Computed values

RPBE ΔSCF on r²SCAN+rVV10 geometries run on pristine W(110), surface W atom (bonded to 10 W, and to C and Zn of the adsorbate; 0.2 Å above the adsorbate-free surface's top heavy atom) beside intact adsorbed ZnEt2, surface coverage 0.88 nm⁻² (remark: its lab check passed, but had no case like this; at best metastable, as a reacted form is lower) finished: W 4f7/2 binding energy (referenced to the Fermi level, calibrated to one measured line) = 31.20 eV, W 4f7/2 binding energy shift relative to the substrate peak = -0.19 eV